Calculated properties

Co3PtAl4 in P4/mmm by r2SCAN meta-GGA => formation energy per atom -0.7 eV/atom
Sr2ZnUS5 in Cmc21 by r2SCAN meta-GGA => formation energy per atom -1.9 eV/atom
Sr2IrGa6 in P-3m1 by r2SCAN meta-GGA => formation energy per atom -0.5 eV/atom
Ba6SeS3Br2 in C2/m by r²SCAN+rVV10 => formation energy per atom -2.3 eV/atom
Cs3TlMn2Cl9 in P-3m1 by r²SCAN+U+rVV10 => formation energy per atom -1.8 eV/atom
K3CeY2Se6 in C2/m by r²SCAN+rVV10 => formation energy per atom -2.0 eV/atom
C7H12O4 in P-1 by r²SCAN+rVV10 => formation energy per atom -0.5 eV/atom
TaV2C2 in R-3m by r2SCAN meta-GGA => formation energy per atom -0.6 eV/atom
Bi3FeMo2O12 (bismuth iron molybdate) in C2/c by r²SCAN+U => formation energy per atom -1.7 eV/atom
MgFeRu4Ga2 in P4/mmm by r2SCAN meta-GGA => formation energy per atom -0.2 eV/atom
Ca3Ga4Al4 in Immm by r2SCAN meta-GGA => formation energy per atom -0.4 eV/atom
Ti6Pd5Cu in Immm by r2SCAN meta-GGA => formation energy per atom -0.5 eV/atom
KLiHgBr4 in P21/m by r²SCAN+rVV10 => formation energy per atom -1.3 eV/atom
La2InGa in Fm-3m by r2SCAN meta-GGA => formation energy per atom -0.6 eV/atom
CaCu2In in Pmma by r2SCAN meta-GGA => formation energy per atom -0.3 eV/atom
La2PtCuGe2 in P-6m2 by r2SCAN meta-GGA => formation energy per atom -1.0 eV/atom
MgSnP14 in Pnma by r2SCAN meta-GGA => formation energy per atom -0.1 eV/atom
Rb3Ag4Cl9 in R-3m by r²SCAN+rVV10 => formation energy per atom -1.3 eV/atom
RhIr3Ga4 in P4/mmm by r2SCAN meta-GGA => formation energy per atom -0.5 eV/atom
CsCuBrCl in Cmcm by r²SCAN+rVV10 => formation energy per atom -1.4 eV/atom
Na2Cu2US4 in C2/m by r2SCAN meta-GGA => formation energy per atom -1.2 eV/atom
RbKTl2Te2 in P-3m1 by r²SCAN+rVV10 => formation energy per atom -0.8 eV/atom
LaY3Ga2 in Pmc21 by r2SCAN meta-GGA => formation energy per atom -0.5 eV/atom
ScRuCu2 in P4/mmm by r2SCAN meta-GGA => formation energy per atom -0.2 eV/atom
LiCaPuO5 in C2/c by r²SCAN+U => formation energy per atom -2.6 eV/atom
CdVI4 in C2/m by r²SCAN+U+rVV10 => formation energy per atom -0.7 eV/atom
CaPdF5 in Immm by r2SCAN meta-GGA => formation energy per atom -2.6 eV/atom
BaPt2Ge in Pnma by r2SCAN meta-GGA => formation energy per atom -0.9 eV/atom
La2Pd3PtAl4 in P-4m2 by r2SCAN meta-GGA => formation energy per atom -1.0 eV/atom
C6H10BaNiO11 in Cc by r²SCAN+U+rVV10 => formation energy per atom -1.2 eV/atom
Pd8Si2Bi in C2/m by r2SCAN meta-GGA => formation energy per atom -0.5 eV/atom
CoMnCrO4 in P4122 by r²SCAN+U => formation energy per atom -2.0 eV/atom